Computed values

formula	theory	interface energy [J/m²]
ZnTe(001) contacted by Os	DFT (r2SCAN)	2.13